DFT results

PBEsol ΔSCF on HSE06 geometries predicts that a C atom (bonded to 4 Si at 1.85 to 1.94 Å; 3.1 Å from the defect's centre; 3.8 Å into the 4H-SiC from the interface) at a C vacancy (charge +2; 6.9 Å into the 4H-SiC from the interface) in a stack of SiO₂/4H-SiC(11-20) interface (remark: atoms' shifts narrowly missed their lab check; one small model of the interface) has a core-level C 1s binding-energy shift (relative to the mean line inside the 4H-SiC without the defect) of 0.93 eV, an initial-state part of the C 1s shift (relative to the mean line inside the 4H-SiC without the defect) of 1.12 eV and a final-state (screening) part of the C 1s shift (relative to the mean line inside the 4H-SiC without the defect) of -0.19 eV.